Calculated properties

crystal  system  theory  remark  F binding energy (positive if bound) relative to interstitial F 5.4 Å into amorphous SiO2, Fermi level at the VBM of Si [eV]
a Si dangling bond (backed by three O) with added F near the interface of SiO2 on Si(001) (model 2)  2.6 Å into the amorphous SiO2 from interface 1  HSE06 hybrid DFT  one site in one model; its depth differs with its charge; the site was built around H, so may be tight; a lower structure may be missing; not checked against measurements  4.46